DFT results

GGA-PBEsol gives Ge1 N2 Ti4 [Cmcm] a bulk modulus of 204 GPa.